Computed values

compound  space group  system  functional  density of states within about 0.2 eV of the Fermi energy [states/eV per atom]
Hf5Ru4In  P4/mmm  (110) surface, 9.0 Å film  SCAN+rVV10  0.626